First-principles data

1. CuTiGe [I4/mmm], point defect Al(Ge), substitution level 1/18: DFT (PBEsol) electronic density of states near the Fermi level (within about 0.4 eV) 0.457 states/eV per atom
2. Ca2AlF8, slab model of the (100) surface, roughly 13 angstroms thick, using the ordered phase's crystallographic axes, outermost calcium atoms replaced by barium: HSE06 hybrid DFT WF 7.21 eV
3. YWN3 [Pmc21], point defect N(i)⁰, calculated in a cell of 30 atoms: r2SCAN meta-GGA total spin magnetic moment of the cell 1 μ_B, largest atomic spin magnetic moment 0.253 μ_B
4. La2ZnO4 [C2/m], point defect S(O) (site 4 of 4), with 4.17% sulfur: r2SCAN0+SOC calculated largest gap near EF 5.319 eV, calculated HOMO-LUMO gap 5.319 eV
5. Na2LiTeF [P4/mmm]: PET-MAD-S 1.6 (machine-learned potential) Hill-averaged shear modulus GH 28.88 GPa, Young's modulus E in the Hill approximation 68.66 GPa, Poisson's ratio (Hill) 0.189, polycrystalline P-wave velocity 4.575 km/s, polycrystalline shear wave velocity 2.834 km/s, Debye temperature from elastic constants 352.2 K
6. SrIr2B2 [Fddd], point defect C(B), substitution level 1/12: PET-OMat-S (machine-learned potential) substitution energy 1.57 eV
7. SrSiO3 [Pm-3m], point defect Bi(Si), substitution level 1/8: rVV10 calculated largest gap near EF 2.959 eV, calculated HOMO-LUMO gap 0.000 eV
8. ordered RbCuMnTe1.5S0.5 [C2]: DFT (PBEsol) (remark: not the ground state) magnetic moment per atom 1.00 μB/atom
9. CoGe [Pnma], (100) surface, 10.7 Å film: r2SCAN meta-GGA average distance from each atom to its closest neighbor 2.393 Å, slab thickness d between the centres of the outermost atoms 10.37 Å, minimum interatomic distance 2.352 Å
10. YScInN3 [Pmmn]: DFT-LDA average electron effective mass 0.38 m_e
11. ordered W0.25Mo0.75Ru [P-6m2]: AM05 electronic density of states near the Fermi level (within about 0.2 eV) 0.892 states/eV per atom
12. Ti2Zr2MoC5 [R3m], point defect Ti(Zr)⁰ (site 1 of 2), calculated in a cell of 40 atoms: HSEsol electronic density of states near the Fermi level (within about 0.4 eV) 0.172 states/eV per atom
13. MoTe2, point defect Cr(Mo) in a sheet, substitution level 1/12: HSE12+SOC valence band maximum below the vacuum level 5.15 eV
14. Sc3P2Bi [P63/mmc], neutral Sc-on-Bi antisite, 36-atom cell, from the pure elements: MACE-MPA-0 (machine-learned potential) E_form 2.14 eV
15. MgTiNi [P4/nmm]: r2SCAN meta-GGA electronic density of states near the Fermi level (within about 0.4 eV) 0.783 states/eV per atom
16. ordered ScSe0.5S0.5 [R3m], (11-20) slab, 10.9 Å thick film: r2SCAN meta-GGA WF 3.18 eV
17. Hf5CN4 [C2/m], (110) surface, 9.1 Å film: r2SCAN meta-GGA surface energy per unit area 2.79 J m⁻²
18. ordered Sr0.5Ca0.5Pd2Sn [P-6m2], point defect Sb(Sn), substitution level 1/8: SevenNet-l3i5 (machine-learned potential) substitution energy -0.16 eV
19. ordered Cs0.5K1.5AuSb [Pm]: HSE06 hybrid DFT calculated largest gap near EF 1.338 eV, calculated HOMO-LUMO gap 1.338 eV
20. TaPd2 [I4/mmm]: optB88-vdW (remark: without LO-TO splitting) highest optical phonon frequency at Γ 215 cm-1
21. Mn2Ga3 [P4/m], point defect Sn(Ga) (next to 8 Ga and 4 Mn), substitution level 1/18: r2SCAN+rVV10 (remark: doubtful) total spin magnetic moment of the cell 37.46 μ_B
22. CsCrTe2 [R-3m], (11-20) slab, 6.2 Å thick film: HSE06 hybrid DFT magnetic moment per atom 0.75 μB/atom
23. WMo8Pt3 [P2/m], point defect Pt(Mo)⁰ (site 5 of 5), supercell size: 24 atoms, reference: pure elements: r2SCAN meta-GGA E_form -0.79 eV
24. RbSnCl3 [R-3], point defect V(Rb)⁰, calculated in a cell of 30 atoms: vdW-DF2 calculated largest gap near EF 3.329 eV, calculated HOMO-LUMO gap 0.022 eV
25. Ba3Ga2, (110) film, about 12 Å thick, with Ca for the outermost Ba: DFT (PBEsol) calculated bandgap energy 0.00 eV
26. La2Pt4GeSi3 [P-4m2], neutral Pt vacancy (site 2 of 3), 30-atom cell, from the pure elements: HSE06 hybrid DFT (remark: doubtful: it includes the strain energy of another functional's geometry) E_form 2.21 eV
27. CsC2N5 [C2/c]: HSE06 hybrid DFT (remark: doubtful: it relaxed to a cell whose proportions differ from the given one's by over 8%) formation energy per atom 0.09 eV atom⁻¹
28. Au5Cu3 [P4/mmm], (110) surface, 6.0 Å film: AM05 (remark: doubtful: it includes the strain energy of another functional's geometry) surface energy per unit area 1.58 J m⁻²
29. Ba3Sc2NbO9 [P-3m1], point defect Nb(Sc)⁰, calculated in a cell of 30 atoms: DFT (PBEsol) average outward displacement of the defect's nearest neighbors -0.087 Å, largest displacement of a host atom 0.097 Å
30. GeSi3C [R-3m], point defect Ge(Si)⁰ (site 1 of 3), supercell size: 40 atoms, reference: pure elements: MS0 (remark: doubtful: it includes the strain energy of another functional's geometry) E_form 0.18 eV
31. ordered HfS0.75Se1.25 [P3m1], point defect Sb(Se) (site 4 of 5), substitution level 1/20: r2SCAN+D3(BJ) (remark: doubtful: the moment doesn't fit the electron count, so bands are partly filled on this k-mesh) calculated HOMO-LUMO gap 0.000 eV
32. PbS2, (010) film, about 10 Å thick, with Sn for the outermost Pb: HSE06 hybrid DFT conduction band minimum below the vacuum level 3.70 eV